First-principles data

crystal  symmetry  system  functional  remark  result
CaCoGa4  Cmcm  -  DFT (PBEsol)  -  formation enthalpy -0.40 eV/atom
AgZn2AlO4  I-42m, tetragonal  germanium-for-aluminum substitution (Ge_{Al}), 1 in 4  DFT (PBEsol)  -  substitution energy 3.36 eV
Ta4W  -  thin (100)-oriented layer, about 7 Å thick ({210} on the underlying cubic axes)  HISS  -  calculated band gap E_g 0.00 eV
Mg2IrZn2  C2/c, monoclinic  indium-for-zinc substitution (In_{Zn}), 1 in 12  HSEsol  -  electronic density of states near the Fermi level (within about 0.4 eV) 0.283 states/eV per atom
ZnSi2O5  Cmcm  (001) surface, 9.7 Å film  hybrid DFT (HSE06)  -  E_vac − E_CBM 3.62 eV
NbW7  R-3m, rhombohedral  neutral tungsten antisite on the niobium site (W_{Nb}), 32-atom cell  DFT (PBEsol)  -  electronic density of states near the Fermi level (within about 0.4 eV) 0.429 states/eV per atom
CrIr6Pd  P4/mmm  -  DFT (PBEsol)  -  electronic density of states near the Fermi level (within about 0.4 eV) 0.967 states/eV per atom; DOS spin polarization near E_F 5.46 %; maximum local spin moment 0.646 μB
YRh2Zn2 (100) surface  P4/mbm, tetragonal  18.0 Å film  HSE12  -  electronic density of states near the Fermi level (within about 0.2 eV) 0.256 states/eV per atom
InGa3S4  R3m, rhombohedral  neutral vacancy on the sulfur sublattice (V_{S}) (site 1 of 4), 32-atom cell, from the pure elements  DFT (r2SCAN)  doubtful: it includes the strain energy of another functional's geometry  E_form 3.44 eV
HfTiCu  P4/nmm  (110) surface, 10.8 Å film  hybrid DFT (HSE06)  doubtful: it includes the strain energy of another functional's geometry  surface energy γ 2.12 J/m²
Li2CaBr4 (110) surface  C2/m, monoclinic  16.2 Å film  hybrid DFT (HSE06)  -  E_vac − E_CBM 2.18 eV
Li2CdSiTeSe3  Cm  -  DFT (PBEsol)  -  static dielectric constant κ 9.2
SrPtAuAl5 (100) surface  Imm2, orthorhombic  6.2 Å film  PET-OMAD-S (machine-learned potential)  -  surface energy γ 1.10 J/m²
Si6Ge5S  P3m1  far pair  GFN1-xTB (tight binding)  doubtful: this method may have relaxed the cell to another structure than the given one  pair interaction energy (negative = attractive) 0.686 eV
In2Ga2Al3N7  R3m, rhombohedral  -  r²SCAN+rVV10  -  calculated largest eigenvalue gap in the neighborhood of the Fermi level 1.142 eV; calculated occupied-unoccupied gap 1.142 eV
Cu2SnTe3  Imm2, orthorhombic  -  DFT (r2SCAN)  -  V/N 28.7 Å^3/atom
Ti2Ru3Sb2  R3m, rhombohedral  -  DFT (r2SCAN)  -  lattice parameter a 4.375 Å; unit cell dimension c 21.27 Å
LaAu6  C2/c  -  DFT (r2SCAN)  -  smallest interatomic separation 2.773 Å
FePt  C2/m  (100) surface, 13.0 Å film  DFT (r2SCAN)  -  electron work function 4.89 eV
delafossite CuGaO2  R-3m  (10-10) surface, 6.9 Å film  DFT-LDA  -  electron work function 5.98 eV
TaNb6In  Pm-3, cubic  -  r²SCAN+SOC  -  electronic density of states near the Fermi level (within about 0.4 eV) 0.938 states/eV per atom
BiRu3O6  R3, rhombohedral  neutral interstitial hydrogen (H_{i}), 30-atom cell  r²SCAN+D3(BJ)  -  electronic density of states near the Fermi level (within about 0.4 eV) 0.559 states/eV per atom
TaMnNiRh5  Pmmm, orthorhombic  -  PBEsol+SOC  -  electronic density of states near the Fermi level (within about 0.4 eV) 1.009 states/eV per atom; maximum local spin moment 3.317 μB; magnitude of the largest atomic orbital magnetic moment 0.037 μB
VH4O2I2  C2/m, monoclinic  -  DFT (PBEsol)  doubtful  conduction-band effective mass 1.11 m₀